{"compound": "N_O with an additional H near the a-SiO2/a-InGaZnO4 interface, model 2", "system": "1.5 Å into the a-InGaZnO4 from interface 1", "method": "DFT-r2SCAN", "remark": "one site in one model; the defect moves or rebonds away from this site; an unsure charge correction; not checked against measurements", "reaction energy for defect passivation using H2 molecules as source or sink of atoms, Fermi level at the middle of the amorphous InGaZnO4 band gap (exothermic negative) [eV]": -1.45}
{"compound": "complex of hydrogen with silicon-site platinum close to where SiO2 meets (001)-oriented Si", "system": "z = 3.6 Å into Si, with z = 0 at interface 1", "method": "HISS", "remark": "one site in one model; not checked against measurements", "passivation energy relative to H2 molecules (negative if exothermic) with the Fermi level at Si midgap [eV]": -0.05}